First-principles data

## orthorhombic Cd1 O2 Zn1 (space group Cmc21), (010) face, 12.6 Å thick film
DFT (r2SCAN) results
IP: 5.53 eV

## RbNa2Bi (space group Pmmn), (100) surface, 10.9 Å film
DFT (r2SCAN) results
surface energy: 0.34 J m⁻²

## tetragonal Mg1 N4 W1 Zn2 (space group I-42m), Au_{Mg}, 1 of 5 replaced
r²SCAN+rVV10 results
computed maximum bandgap in the neighbourhood of the Fermi energy: 1.589 eV
computed gap between the highest occupied and lowest unoccupied levels: 0.326 eV

## tetragonal Fe2 Pd1 Ti3 (space group P4/mmm)
EAM (force field) results
arithmetic mean of the Voigt and Reuss shear moduli: 38.73 GPa
modulus of elasticity (Hill average): 106.1 GPa
elastic constant C11: 165.4 GPa
elastic constant C12: 116.7 GPa
elastic constant C13: 131.8 GPa
elastic constant C33: 140.3 GPa

## double perovskite Sr2CeIrO6, (010) face, 8.8 Å thick film
hybrid DFT (HSE06) results
IP: 4.53 eV

## tetragonal Ag1 Au4 Mn1 (space group P4/mmm)
hybrid DFT (HSE06) results
remark: not the ground state
magnetic moment per atom: 0.76 μ_B/atom

## Al6Ge5 (space group R-3c), Bi substituting for Al, 8.33% Bi
N12-SX results
computed gap between the highest occupied and lowest unoccupied levels: 0.065 eV

## Pt2 S1 Se3, nanosheet
DFT (r2SCAN) results
IP: 6.11 eV

## tetragonal Bi2 Hg1 Sn2 (space group P4/mbm)
OFR2 results
D(E) averaged from about 0.2 eV below to about 0.2 eV above E_F: 0.467 states/eV per atom

## Al2VO5 (space group Cmcm), (001) surface, 14.3 Å film
hybrid DFT (HSE06) results
remark: doubtful
computed band gap: 1.78 eV

## orthorhombic Al1 Au2 (space group Pnma), (001) face, 13.3 Å thick film
MS-B86bl results
remark: doubtful: it includes the strain energy of another functional's geometry
surface energy: 1.26 J m⁻²

## RuB (space group I41md), (110) surface, 6.0 Å film
hybrid DFT (HSE06) results
work function: 4.21 eV

## triclinic Cs2 Li2 O4 Ti1 (space group P-1), neutral V_{O} (site 3 of 4), 36-atom supercell, elemental reference states
DFT-PBEsol results
formation enthalpy: 6.08 eV

## Al1 Co2 Ni1 Pt2, (010)-oriented slab, thickness: approx. 7 Å, indexing: ordered cell, substitution: Ru for outermost Al
HISS results
magnetic moment per atom: 1.13 μ_B/atom

## triclinic Ag5 In4 (space group P-1), neutral V_{Ag} (next to 6 Ag and 6 In), In-rich limit, 36-atom supercell
DFT-PBEsol results
formation enthalpy: 0.41 eV

## trigonal C2 Ge2 Si3 Sn1 (space group P3m1), (11-20) face, 3.6 Å thick film
DFT (r2SCAN) results
average nearest-neighbour interatomic distance: 2.015 Å
film thickness t from the outermost nuclear positions: 2.750 Å
min. internuclear distance: 1.775 Å